Calculated properties

In2Ga2PSb3 (P3m1), neutral In-on-Sb antisite (site 3 of 3), 32-atom cell | optB88-vdW | computed gap between filled and empty levels: 0.000 eV
Hf4C2AsS(11-20) (P-6m2), 8.4 Å thick | r2SCAN meta-GGA | surface energy: 2.33 J/m2
SrSnS2(010) (Cm), 5.9 Å thick | DFT-LDA (remark: doubtful: it includes the strain energy of another functional's geometry) | surface energy: 0.32 J/m2
ordered Na0.8Li0.2I (Immm) | r2SCAN+D4 | computed band gap: 4.55 eV
Co2Pd3(10-11) (R-3m), 4.6 Å thick | PBEsol+DMFT | largest lasting moment of a d shell in the paramagnet: 1.608 μB | largest instantaneous moment of a d shell: 1.905 μB | mass enhancement of the quasiparticles: 3.783
Zr4RuAlC2(11-20) (P-6m2), 4.9 Å thick | HSE06 hybrid DFT | work function: 3.21 eV
trivanadium tetrasulfide (P63/m), Bi_V center, sublattice concentration 1/12 | rVV10 (remark: doubtful: it includes the strain energy of another functional's geometry) | substitution energy: 4.34 eV
Sc3Co2Al4 (P-6), Al_Sc^0 center, 27 atoms/cell | LDA (VWN) | density of states within about 0.4 eV of the Fermi level: 0.619 states/eV per atom | spin polarisation near the Fermi level: -3.41 % | net spin moment of the cell: 0.684 μB | largest spin moment on one atom: 0.229 μB
MnFe7(100) (Cmmm), 6.9 Å thick | HSE06 hybrid DFT | computed band gap: 0.00 eV
Ta3IrRu3Al (I4mm) | PET-OMat-S (machine-learned potential) | shear modulus (Hill average): 73.65 GPa | Young's modulus (Hill average): 199.7 GPa | highest zone-centre vibration of the computed cell: 340.5 cm⁻¹ | Poisson's ratio (Hill average): 0.356 | longitudinal speed of sound in a polycrystal: 4.801 km/s | transverse speed of sound in a polycrystal: 2.271 km/s
FeCoNi2Pt4 (I4/mmm) | r2SCAN meta-GGA | longitudinal speed of sound in a polycrystal: 4.586 km/s | transverse speed of sound in a polycrystal: 2.185 km/s | elastic Debye temperature: 307.9 K
SnSiAs2S2 (P1) | PBE0-1/3 (remark: doubtful: it includes the strain energy of another functional's geometry) | energy of mixing from SiAsS and SnAsS in the P-1 structure: 5.131 meV/atom
HfTi3N (Pmn21) | r2SCAN+SOC | density of states within about 0.4 eV of the Fermi level: 0.726 states/eV per atom
ScPdNiGa (F-43m), Ti substituting for Sc, 1 in 8 | r2SCAN meta-GGA | density of states within about 0.4 eV of the Fermi level: 0.578 states/eV per atom
bcc iron | PBEsol+DMFT | largest lasting moment of a d shell in the paramagnet: 1.901 μB | largest instantaneous moment of a d shell: 2.421 μB
Au3In3Sn2 (Pmm2), (110) surface, 7.1 Å film | r2SCAN meta-GGA | computed band gap: 0.00 eV